Simulation summary

formula & system & functional & remark & log10 D (cm²/s) at 100 °C, q = +1 & log10 D (cm²/s) at 200 °C, q = +1 & log10 D (cm²/s) at 300 °C, q = +1 & log10 D (cm²/s) at 400 °C, q = +1 \\
\hline
interstitial H in amorphous InGaZnO4 (cooling rate of 3 × 10¹² K/s) & 168-atom sample no. 8 & HISS + transition-state theory with r2SCAN prefactors & a learned potential made the glass; the activation energy is too high, to judge by measurements & -18.5 & -15.1 & -12.8 & -11.2 \\